Simulation summary

Task: estimate the PBEsol+DMFT result for CoNi in R-3m.
Answer: largest local d moment surviving at long times in the paramagnet 0.833 μB and max. instantaneous d moment 1.636 μB

Task: estimate the r2SCAN+rVV10 result for the (100) surface of orthorhombic MgNiSn₂ in Cmmm (11.5 Å film).
Answer: work function 4.21 eV

Q: What does PBEsol give for the (100) surface of orthorhombic Co₄Pd₃ in Immm (6.5 Å film)?
A: The magnetization M is 1.18 Bohr magnetons per atom.

Task: estimate the vdW-DF2 result for the (10-10) surface of In2GaAs2Sb in P-3m1 (3.4 Å film).
Answer: mean density of states in a window of roughly ±0.2 eV centred on E_F 0.760 states/eV per atom

Q: What does PET-OMAD-S (machine-learned potential) give for a neutral Te vacancy defect (Vac_Te) in a sheet of NbMo₂Se₄Te₂ (27-atom cell, from the pure elements)?
A: The energy of formation is 2.12 eV.

Task: estimate the PET-OMAD-S (machine-learned potential) result for a substitutional Cu impurity at the Au site (Cu_Au) in trigonal PtAuGa₂ in P3̄m1 (1 in 9).
Answer: substitutional energy 0.43 eV

Task: estimate the HSE06 result for a substitutional I impurity at the Br site (I_Br) (site 1 of 8) in triclinic RbBr₄ in P1 (1 in 24) (remark: doubtful: this method may have relaxed the cell to another structure than the given one).
Answer: calculated largest energy gap near the Fermi level 3.171 eV and calculated HOMO-LUMO gap 3.171 eV

Task: estimate the LDA result for neutral antisite Zn on the Cd sublattice (Zn_Cd) (site 3 of 5) in rhombohedral Cd₅Zn₂S₆Se in R3m (42-atom cell, from the pure elements) (remark: doubtful: it includes the strain energy of another functional's geometry).
Answer: energy of formation -0.30 eV